Relaxed structures from a DFT study of interstitial H in BeO (P63mc)

They can include metastable forms and reference structures, such as a clean host or a free molecule. Learned potentials proposed many of the starting structures, and made any amorphous part.

A periodic cell (Be112HO112, net moment 1 μB), relaxed in HSE06:
225
Lattice="-1.3454 -11.6513 4.3706 -9.4176 -6.9908 -4.3706 9.4176 2.3303 -8.7411" pbc="T T T"
O 2.695 -3.099 -11.46
O 0 -7.824 -11.368
O -1.393 -5.409 -11.368
O 1.394 -5.409 -11.368
Be 0.001 -6.215 -10.919
Be 1.356 -3.867 -10.894
O -1.345 -13.216 -9.278
O -0.001 -10.878 -9.274
O -1.355 -8.553 -9.25
O 1.357 -8.553 -9.251
O -2.704 -6.22 -9.253
O 0.001 -6.216 -9.26
O 2.705 -6.219 -9.253
O 1.348 -3.87 -9.255
O 4.042 -3.881 -9.278
O 5.394 -1.548 -9.28
Be -1.345 -14.773 -8.74
Be -0.002 -12.433 -8.744
Be -1.347 -10.105 -8.734
Be 1.346 -10.104 -8.734
Be -2.696 -7.772 -8.728
Be 0.001 -7.771 -8.735
Be 2.699 -7.772 -8.728
Be -1.347 -5.439 -8.741
Be 1.349 -5.439 -8.741
Be 4.044 -5.434 -8.735
Be 2.699 -3.102 -8.744
Be 5.388 -3.102 -8.745
Be 4.046 -0.773 -8.75
Be 6.742 -0.769 -8.74
Be 8.04 1.573 -8.631
O -1.345 -14.762 -7.083
O -2.691 -12.429 -7.093
O 0.001 -12.43 -7.093
O 2.696 -12.427 -7.094
O -4.039 -10.098 -7.093
O -1.346 -10.102 -7.086
O 1.346 -10.102 -7.087
O 4.036 -10.1 -7.095
O -5.381 -7.769 -7.095
O -2.695 -7.771 -7.083
O 0.001 -7.771 -7.085
O 2.696 -7.771 -7.083
O 5.384 -7.765 -7.094
O -4.042 -5.437 -7.088
O -1.348 -5.442 -7.093
O 1.349 -5.442 -7.093
O 4.042 -5.436 -7.087
O 6.729 -5.441 -7.093
O 0 -3.105 -7.09
O 2.701 -3.107 -7.102
O 5.386 -3.106 -7.093
O 8.068 -3.114 -7.088
O 4.044 -0.774 -7.101
O 6.733 -0.774 -7.083
Be -4.04 -13.199 -6.56
Be -1.345 -13.206 -6.56
Be 1.351 -13.201 -6.56
Be -5.389 -10.869 -6.562
Be -2.694 -10.875 -6.56
Be 0.001 -10.877 -6.558
Be 2.695 -10.875 -6.559
Be -4.04 -8.545 -6.557
Be -1.346 -8.545 -6.557
Be 1.347 -8.546 -6.556
Be 4.041 -8.547 -6.557
Be -5.386 -6.215 -6.559
Be -2.694 -6.216 -6.557
Be 0.001 -6.216 -6.56
Be 2.695 -6.216 -6.557
Be 5.385 -6.217 -6.557
Be -1.356 -3.89 -6.579
Be 1.357 -3.89 -6.579
Be 4.043 -3.884 -6.56
Be 6.728 -3.889 -6.557
Be 2.704 -1.556 -6.581
Be 5.387 -1.553 -6.559
Be -2.7 -15.518 -6.523
Be 8.064 -1.571 -6.521
Be 6.708 0.777 -6.522
O -5.385 -15.534 -4.908
O -2.692 -15.522 -4.884
O -6.73 -13.2 -4.91
O -4.041 -13.198 -4.91
O -1.345 -13.2 -4.908
O 1.352 -13.199 -4.909
O -5.394 -10.866 -4.911
O -2.696 -10.872 -4.911
O 0.002 -10.873 -4.91
O 2.698 -10.873 -4.91
O 5.401 -10.866 -4.904
O 6.729 -8.564 -4.904
O -6.745 -8.534 -4.904
O -4.042 -8.543 -4.908
O -1.346 -8.542 -4.909
O 1.347 -8.543 -4.907
O 4.041 -8.546 -4.905
O -5.385 -6.215 -4.906
O -2.695 -6.216 -4.907
O 0 -6.213 -4.908
O 2.695 -6.217 -4.907
O 5.385 -6.218 -4.906
O -1.361 -3.896 -4.94
O 1.362 -3.896 -4.94
O 4.04 -3.886 -4.909
O 6.727 -3.89 -4.905
O 2.709 -1.559 -4.942
O 5.383 -1.556 -4.907
Be 0 -3.16 -4.457
Be -5.388 -17.088 -4.366
Be -6.728 -14.754 -4.375
Be -4.043 -14.753 -4.374
Be -1.345 -14.75 -4.365
Be -5.389 -12.42 -4.38
Be -2.694 -12.424 -4.381
Be 0.003 -12.425 -4.381
Be -6.741 -10.089 -4.37
Be -4.045 -10.094 -4.379
Be -1.347 -10.094 -4.383
Be 1.35 -10.095 -4.379
Be 4.042 -10.099 -4.373
Be -5.386 -7.768 -4.373
Be -2.694 -7.768 -4.375
Be 0.001 -7.767 -4.375
Be 2.694 -7.769 -4.374
Be 5.385 -7.77 -4.372
Be -6.73 -5.439 -4.373
Be -4.039 -5.438 -4.374
Be -1.35 -5.442 -4.378
Be 1.351 -5.442 -4.378
Be 4.039 -5.439 -4.374
Be 6.729 -5.443 -4.373
Be 2.695 -3.108 -4.388
Be 5.383 -3.11 -4.373
Be 4.042 -0.777 -4.378
Be -8.039 -7.748 -4.261
O 0 -3.161 -2.839
O 1.393 -0.747 -2.839
O -8.074 -17.086 -2.725
O -6.729 -14.759 -2.724
O -4.046 -14.758 -2.731
O -8.07 -12.435 -2.719
O -5.389 -12.424 -2.731
O -2.693 -12.426 -2.73
O 0.003 -12.426 -2.73
O -6.732 -10.094 -2.712
O -4.042 -10.093 -2.731
O -1.346 -10.09 -2.739
O 1.349 -10.093 -2.732
O 4.03 -10.098 -2.719
O -5.374 -7.766 -2.719
O -2.689 -7.765 -2.724
O 0.001 -7.764 -2.725
O 2.692 -7.765 -2.723
O 5.378 -7.759 -2.718
O -4.033 -5.434 -2.723
O -1.347 -5.437 -2.725
O 1.348 -5.436 -2.725
O 4.034 -5.432 -2.724
O -2.682 -3.102 -2.731
O 2.683 -3.101 -2.732
Be 0 -1.552 -2.689
Be -8.074 -15.536 -2.189
Be -5.388 -15.536 -2.189
Be -9.419 -13.208 -2.185
Be -6.729 -13.208 -2.19
Be -4.049 -13.206 -2.211
Be -1.345 -13.201 -2.209
Be -8.063 -10.891 -2.15
Be -5.385 -10.872 -2.191
Be -2.693 -10.861 -2.213
Be 0.001 -10.861 -2.213
Be 2.689 -10.872 -2.192
Be -6.707 -8.543 -2.152
Be -4.033 -8.54 -2.19
Be -1.344 -8.539 -2.194
Be 1.347 -8.54 -2.192
Be 4.035 -8.543 -2.188
Be -5.378 -6.211 -2.187
Be -2.689 -6.211 -2.189
Be 0.001 -6.211 -2.191
Be 2.69 -6.211 -2.191
Be -4.028 -3.88 -2.191
Be -1.334 -3.876 -2.2
Be 1.335 -3.876 -2.201
Be 2.679 -1.547 -2.2
H -0.002 -1.551 -1.309
O -4.054 -13.211 -0.572
O -2.693 -10.854 -0.573
O 0.003 -10.853 -0.573
O -9.419 -17.885 -0.534
O -8.074 -15.538 -0.537
O -5.385 -15.537 -0.539
O -6.729 -13.208 -0.537
O -1.345 -13.202 -0.546
O -5.378 -10.876 -0.537
O 2.687 -10.874 -0.539
O -4.033 -8.539 -0.538
O -1.344 -8.539 -0.542
O 1.346 -8.539 -0.54
O -2.687 -6.21 -0.538
O 0 -6.211 -0.537
O -1.328 -3.873 -0.534
O 1.328 -3.872 -0.534
Be -2.738 -12.399 -0.087
Be 0.047 -12.399 -0.086
Be -6.728 -14.76 -0.003
Be -4.04 -14.76 -0.017
Be -5.387 -12.43 -0.007
Be -4.036 -10.091 -0.007
Be -1.345 -10.092 -0.018
Be 1.346 -10.09 -0.009
Be -2.688 -7.764 -0.004
Be 0 -7.764 -0.004
Be -1.344 -5.434 -0.002
Be 1.344 -5.433 -0.003
O 0.001 -1.554 -0.048
Be 0 -3.145 0.11
O -2.739 -12.399 1.531
O -1.345 -10.106 1.639
O -0.002 -7.77 1.648
Be -4.024 -13.199 2.17
Be -2.689 -10.887 2.17
Be -0.001 -10.886 2.17
Be -1.345 -8.551 2.181

A periodic cell (Be112HO112, charge +1), relaxed in HSE06:
225
Lattice="-1.3454 -11.6513 4.3706 -9.4176 -6.9908 -4.3706 9.4176 2.3303 -8.7411" pbc="T T T"
O 0.014 -7.767 -11.453
O -1.345 -5.436 -11.459
O 1.345 -5.436 -11.466
O 2.691 -3.105 -11.464
Be 0.005 -6.198 -10.912
Be 1.345 -3.877 -10.927
O -1.346 -13.202 -9.28
O -0.001 -10.871 -9.28
O -1.345 -8.542 -9.285
O 1.349 -8.544 -9.273
O -2.691 -6.212 -9.276
O 0 -6.212 -9.276
O 2.691 -6.212 -9.279
O 1.345 -3.883 -9.279
O 4.036 -3.883 -9.279
O 5.356 -1.556 -9.276
Be -1.343 -14.75 -8.742
Be -0.001 -12.426 -8.743
Be -1.345 -10.096 -8.739
Be 1.347 -10.097 -8.739
Be -2.692 -7.766 -8.739
Be 0.002 -7.766 -8.739
Be 2.694 -7.764 -8.74
Be -1.345 -5.433 -8.739
Be 1.347 -5.434 -8.742
Be 4.033 -5.438 -8.743
Be 2.685 -3.107 -8.744
Be 5.364 -3.113 -8.736
Be 6.558 -0.743 -8.663
O -1.346 -14.756 -7.093
O -2.691 -12.425 -7.094
O -0.001 -12.425 -7.095
O 2.689 -12.426 -7.094
O -4.035 -10.096 -7.093
O -1.345 -10.095 -7.095
O 1.345 -10.097 -7.092
O 4.033 -10.094 -7.095
O -5.381 -7.765 -7.092
O -2.69 -7.767 -7.094
O 0 -7.767 -7.094
O 2.692 -7.765 -7.092
O 5.383 -7.766 -7.093
O -4.037 -5.436 -7.094
O -1.345 -5.436 -7.092
O 1.346 -5.436 -7.094
O 4.036 -5.436 -7.093
O 6.727 -5.432 -7.096
O 0 -3.105 -7.093
O 2.69 -3.105 -7.095
O 5.379 -3.105 -7.091
O 8.072 -3.099 -7.106
O 4.032 -0.775 -7.092
O 6.713 -0.776 -7.082
Be -2.691 -15.524 -6.552
Be -4.035 -13.201 -6.558
Be -1.347 -13.201 -6.558
Be 1.339 -13.203 -6.562
Be -5.375 -10.874 -6.561
Be -2.689 -10.873 -6.558
Be -0.002 -10.872 -6.558
Be 2.684 -10.872 -6.561
Be -4.034 -8.543 -6.559
Be -1.345 -8.543 -6.558
Be 1.345 -8.542 -6.559
Be 4.034 -8.537 -6.561
Be -5.381 -6.211 -6.56
Be -2.693 -6.214 -6.564
Be 0.002 -6.214 -6.564
Be 2.69 -6.212 -6.559
Be 5.379 -6.213 -6.558
Be -1.345 -3.882 -6.567
Be 1.346 -3.883 -6.564
Be 4.029 -3.886 -6.556
Be 2.684 -1.553 -6.558
Be 6.713 -3.887 -6.547
Be 5.36 -1.56 -6.535
Be 8.072 -1.549 -6.548
Be 6.722 0.793 -6.541
O -5.381 -15.534 -4.909
O -2.691 -15.534 -4.907
O -6.726 -13.204 -4.908
O -4.036 -13.204 -4.908
O -1.348 -13.203 -4.909
O 1.335 -13.204 -4.91
O -5.371 -10.874 -4.909
O -2.687 -10.872 -4.908
O 0 -10.872 -4.908
O 2.69 -10.873 -4.907
O 5.384 -10.886 -4.906
O -6.725 -8.542 -4.907
O -4.035 -8.542 -4.908
O -1.345 -8.542 -4.908
O 1.346 -8.542 -4.908
O 4.037 -8.542 -4.908
O 6.727 -8.543 -4.906
O -5.382 -6.211 -4.908
O -2.693 -6.214 -4.912
O 0.003 -6.214 -4.912
O 2.692 -6.212 -4.908
O 5.382 -6.212 -4.909
O -1.345 -3.883 -4.907
O 1.349 -3.883 -4.912
O 4.037 -3.882 -4.908
O 6.728 -3.88 -4.909
O 2.691 -1.551 -4.908
O 5.379 -1.553 -4.902
Be -5.384 -17.085 -4.371
Be -6.723 -14.759 -4.374
Be -4.036 -14.756 -4.374
Be -1.346 -14.755 -4.374
Be -5.375 -12.428 -4.374
Be -2.691 -12.426 -4.375
Be -0.009 -12.425 -4.374
Be 2.653 -12.424 -4.37
Be -6.689 -10.094 -4.37
Be -4.027 -10.096 -4.374
Be -1.345 -10.096 -4.374
Be 1.339 -10.093 -4.373
Be 4.016 -10.077 -4.369
Be -5.375 -7.763 -4.374
Be -2.69 -7.769 -4.377
Be 0.001 -7.768 -4.377
Be 2.688 -7.762 -4.374
Be 5.379 -7.759 -4.371
Be -8.051 -7.747 -4.37
Be -4.038 -5.436 -4.381
Be -1.345 -5.45 -4.404
Be 1.348 -5.436 -4.38
Be 4.036 -5.435 -4.373
Be 6.727 -5.435 -4.371
Be 0.011 -3.1 -4.402
Be 2.694 -3.104 -4.377
Be 5.38 -3.107 -4.368
Be 4.034 -0.773 -4.37
Be 6.727 -10.061 -4.35
O -8.072 -17.085 -2.723
O -6.727 -14.756 -2.724
O -4.036 -14.756 -2.722
O -8.07 -12.426 -2.721
O -5.381 -12.426 -2.724
O -2.691 -12.425 -2.724
O -0.001 -12.425 -2.723
O -6.722 -10.096 -2.721
O -4.034 -10.095 -2.723
O -1.345 -10.094 -2.722
O 1.346 -10.095 -2.723
O 4.037 -10.096 -2.725
O -5.381 -7.765 -2.723
O -2.691 -7.764 -2.722
O 0.001 -7.764 -2.722
O 2.692 -7.765 -2.723
O 5.382 -7.766 -2.723
O -4.035 -5.434 -2.722
O -1.345 -5.446 -2.736
O 1.345 -5.434 -2.722
O 4.036 -5.435 -2.723
O -2.694 -3.105 -2.739
O 0.004 -3.105 -2.739
O 2.693 -3.105 -2.723
O 1.349 -0.773 -2.725
Be -1.345 -3.908 -2.353
Be -8.069 -15.534 -2.188
Be -5.382 -15.535 -2.194
Be -9.404 -13.208 -2.177
Be -6.72 -13.207 -2.187
Be -4.034 -13.201 -2.195
Be -1.346 -13.2 -2.195
Be -8.05 -10.881 -2.165
Be -5.374 -10.873 -2.187
Be -2.689 -10.872 -2.191
Be -0.001 -10.871 -2.19
Be 2.686 -10.871 -2.185
Be -6.722 -8.541 -2.185
Be -4.037 -8.544 -2.191
Be -1.345 -8.544 -2.192
Be 1.348 -8.544 -2.191
Be 4.036 -8.538 -2.186
Be -5.385 -6.214 -2.19
Be -2.698 -6.219 -2.202
Be 0.008 -6.219 -2.202
Be 2.696 -6.214 -2.191
Be -4.049 -3.885 -2.202
Be 1.359 -3.885 -2.202
Be 2.698 -1.551 -2.191
Be 0.017 -1.538 -2.22
H -1.348 -2.788 -0.792
O -1.345 -3.752 -0.597
O -9.418 -17.863 -0.538
O -8.074 -15.532 -0.539
O -5.385 -15.534 -0.542
O -6.727 -13.203 -0.538
O -4.037 -13.2 -0.541
O -1.344 -13.2 -0.541
O -5.38 -10.872 -0.537
O -2.69 -10.872 -0.537
O 0.001 -10.87 -0.538
O 2.691 -10.872 -0.537
O -4.036 -8.541 -0.538
O -1.345 -8.538 -0.536
O 1.346 -8.541 -0.539
O -2.684 -6.2 -0.537
O -0.006 -6.199 -0.537
O 1.372 -3.886 -0.535
O -0.001 -1.565 -0.536
Be -8.07 -17.083 -0.004
Be -6.73 -14.756 -0.007
Be -4.046 -14.752 -0.031
Be -5.385 -12.423 -0.01
Be -2.69 -12.423 -0.013
Be 0.004 -12.422 -0.011
Be -4.036 -10.097 -0.004
Be -1.344 -10.098 -0.004
Be 1.347 -10.097 -0.004
Be -2.698 -7.784 -0.002
Be 0.008 -7.784 -0.002
Be 1.364 -5.443 0.005
Be -1.345 -5.583 0.05
Be 0.168 -3.073 0.077
O -2.69 -12.43 1.65
O -1.346 -10.095 1.648
O 0 -7.762 1.645
Be -4.052 -13.19 2.15
Be -2.69 -10.868 2.18
Be 0.003 -10.867 2.179
Be -1.345 -8.543 2.184

A periodic cell (Be112HO112, net moment 1 μB), relaxed in HSE06:
225
Lattice="-1.3454 -11.6513 4.3706 -9.4176 -6.9908 -4.3706 9.4176 2.3303 -8.7411" pbc="T T T"
O 0 -7.768 -11.459
O -1.343 -5.439 -11.451
O 1.346 -5.437 -11.46
O 2.692 -3.108 -11.46
Be 0.003 -6.216 -10.921
Be 1.349 -3.884 -10.923
O -1.341 -13.2 -9.274
O -0.001 -10.873 -9.276
O -1.344 -8.545 -9.272
O 1.346 -8.544 -9.276
O -2.69 -6.215 -9.272
O 0.001 -6.215 -9.272
O 2.691 -6.214 -9.276
O 1.347 -3.885 -9.273
O 4.035 -3.883 -9.276
O 5.38 -1.559 -9.274
Be -1.327 -14.748 -8.729
Be 0.002 -12.425 -8.741
Be -1.345 -10.098 -8.74
Be 1.344 -10.098 -8.743
Be -2.69 -7.768 -8.739
Be 0.001 -7.768 -8.739
Be 2.692 -7.768 -8.743
Be -4.036 -5.438 -8.739
Be -1.345 -5.438 -8.739
Be 1.347 -5.438 -8.739
Be 4.036 -5.435 -8.744
Be 0.001 -3.107 -8.741
Be 2.691 -3.107 -8.741
Be 5.38 -3.11 -8.741
Be 4.036 -0.779 -8.741
Be 6.727 -0.798 -8.729
Be 8.084 1.547 -8.722
O -1.339 -14.755 -7.081
O -2.691 -12.428 -7.089
O 0 -12.427 -7.089
O 2.686 -12.434 -7.091
O -4.036 -10.098 -7.089
O -1.347 -10.098 -7.09
O 1.338 -10.098 -7.091
O 4 -10.119 -7.126
O -5.379 -7.768 -7.089
O -2.69 -7.767 -7.089
O 0 -7.767 -7.089
O 2.691 -7.767 -7.09
O 5.382 -7.725 -7.126
O -4.036 -5.437 -7.089
O -1.345 -5.437 -7.089
O 1.345 -5.437 -7.089
O 4.033 -5.43 -7.091
O 6.73 -5.43 -7.091
O 0.001 -3.108 -7.092
O 2.69 -3.105 -7.09
O 5.381 -3.107 -7.089
O 8.074 -3.107 -7.089
O 4.037 -0.777 -7.089
O 6.727 -0.784 -7.08
Be -2.687 -15.533 -6.551
Be -4.036 -13.202 -6.552
Be -1.344 -13.203 -6.552
Be 1.344 -13.207 -6.556
Be -5.381 -10.875 -6.556
Be -2.691 -10.874 -6.556
Be -0.003 -10.874 -6.556
Be 2.678 -10.882 -6.562
Be -4.035 -8.544 -6.556
Be -1.345 -8.544 -6.556
Be 1.344 -8.544 -6.555
Be 4.038 -8.545 -6.566
Be -5.381 -6.214 -6.556
Be -2.69 -6.214 -6.556
Be 0 -6.214 -6.555
Be 2.691 -6.213 -6.555
Be 5.381 -6.199 -6.562
Be -1.345 -3.884 -6.557
Be 1.346 -3.884 -6.556
Be 4.035 -3.881 -6.556
Be 6.728 -3.881 -6.555
Be 2.691 -1.553 -6.556
Be 5.381 -1.556 -6.552
Be 8.074 -1.556 -6.552
Be 6.727 0.773 -6.551
H 5.382 -9.321 -5.9
O -5.382 -15.535 -4.903
O -2.69 -15.535 -4.903
O -6.727 -13.204 -4.903
O -4.036 -13.204 -4.903
O -1.345 -13.204 -4.903
O 1.345 -13.205 -4.905
O -5.381 -10.874 -4.906
O -2.691 -10.874 -4.905
O -0.001 -10.874 -4.905
O 2.689 -10.875 -4.905
O 5.382 -10.906 -4.873
O -6.726 -8.544 -4.905
O -4.036 -8.544 -4.906
O -1.347 -8.544 -4.906
O 1.339 -8.543 -4.903
O 4.009 -8.529 -4.873
O 6.754 -8.529 -4.873
O -5.379 -6.213 -4.905
O -2.69 -6.213 -4.905
O -0.001 -6.213 -4.904
O 2.687 -6.21 -4.903
O 5.382 -6.212 -4.905
O -1.345 -3.883 -4.905
O 1.346 -3.883 -4.906
O 4.036 -3.883 -4.904
O 6.727 -3.883 -4.904
O 2.693 -1.554 -4.905
O 5.381 -1.554 -4.902
Be -6.728 -14.759 -4.37
Be -4.036 -14.759 -4.37
Be -5.382 -12.427 -4.371
Be -2.69 -12.427 -4.371
Be 0.001 -12.427 -4.371
Be -6.727 -10.098 -4.372
Be -4.036 -10.097 -4.373
Be -1.346 -10.097 -4.372
Be 1.343 -10.097 -4.37
Be 4.025 -10.104 -4.352
Be -8.07 -7.767 -4.37
Be -5.381 -7.767 -4.372
Be -2.691 -7.766 -4.372
Be -0.004 -7.767 -4.37
Be 2.672 -7.757 -4.358
Be 5.382 -7.755 -4.352
Be -6.723 -5.437 -4.37
Be -4.035 -5.436 -4.371
Be -1.346 -5.436 -4.371
Be 1.343 -5.434 -4.37
Be 4.034 -5.436 -4.37
Be 6.729 -5.436 -4.37
Be 0.002 -3.108 -4.373
Be 2.691 -3.107 -4.371
Be 5.381 -3.107 -4.369
Be 1.348 -0.778 -4.373
Be 4.037 -0.777 -4.369
O -8.072 -17.089 -2.719
O -6.727 -14.76 -2.721
O -4.036 -14.759 -2.721
O -8.074 -12.428 -2.722
O -5.382 -12.428 -2.722
O -2.69 -12.428 -2.722
O 0.002 -12.427 -2.722
O -6.728 -10.097 -2.722
O -4.036 -10.097 -2.723
O -1.345 -10.097 -2.722
O 1.345 -10.097 -2.718
O 4.034 -10.099 -2.71
O -5.382 -7.766 -2.722
O -2.69 -7.766 -2.722
O -0.002 -7.767 -2.719
O 2.684 -7.764 -2.71
O 5.382 -7.765 -2.71
O -4.035 -5.437 -2.72
O -1.345 -5.437 -2.72
O 1.345 -5.438 -2.719
O 4.036 -5.438 -2.718
O -2.69 -3.107 -2.719
O 0.005 -3.113 -2.721
O 2.692 -3.108 -2.72
O 1.354 -0.778 -2.721
Be -8.072 -15.536 -2.186
Be -5.381 -15.535 -2.186
Be -9.418 -13.205 -2.186
Be -6.73 -13.207 -2.191
Be -4.036 -13.206 -2.19
Be -1.342 -13.206 -2.191
Be -8.072 -10.875 -2.186
Be -5.382 -10.874 -2.191
Be -2.69 -10.874 -2.191
Be 0 -10.874 -2.186
Be 2.688 -10.876 -2.18
Be -6.726 -8.544 -2.186
Be -4.036 -8.541 -2.192
Be -1.347 -8.544 -2.186
Be 1.342 -8.544 -2.182
Be 4.033 -8.543 -2.181
Be -5.381 -6.214 -2.186
Be -2.69 -6.213 -2.186
Be -0.001 -6.214 -2.185
Be 2.689 -6.212 -2.182
Be -4.037 -3.884 -2.185
Be -1.344 -3.884 -2.185
Be 1.347 -3.886 -2.186
Be 0.014 -1.561 -2.191
Be 2.695 -1.554 -2.186
O -9.411 -17.865 -0.533
O -8.072 -15.536 -0.535
O -5.381 -15.534 -0.535
O -6.734 -13.209 -0.545
O -4.036 -13.206 -0.543
O -1.338 -13.209 -0.546
O -5.383 -10.874 -0.543
O -2.689 -10.874 -0.543
O 0 -10.875 -0.535
O 2.69 -10.875 -0.531
O -4.036 -8.536 -0.546
O -1.346 -8.544 -0.535
O 1.344 -8.546 -0.532
O -2.69 -6.213 -0.535
O 0.001 -6.216 -0.534
O -1.343 -3.889 -0.533
O 1.346 -3.884 -0.534
O 0.002 -1.554 -0.535
Be -6.728 -14.759 -0.002
Be -4.036 -14.757 -0.002
Be -5.389 -12.432 -0.02
Be -2.683 -12.432 -0.02
Be -4.036 -10.088 -0.02
Be -1.346 -10.098 -0.002
Be 1.344 -10.098 0.002
Be -2.691 -7.766 -0.002
Be -0.001 -7.769 0.001
Be -1.343 -5.44 0
Be 1.345 -5.437 0
Be 0.001 -3.109 0
O -2.654 -12.449 1.615
O -1.345 -10.098 1.651
O 0 -7.768 1.651
Be -4.036 -13.203 2.175
Be -2.692 -10.876 2.175
Be 0.001 -10.875 2.186
Be -1.345 -8.543 2.186
